First-principles data

[N12-SX] AsB2BaBiO7 (R3, No. 146) (remark: doubtful: it includes the strain energy of another functional's geometry): energy of mixing from BaAs2B2O7 and BaBi2B2O7 in the R32 structure = -2.899 meV/atom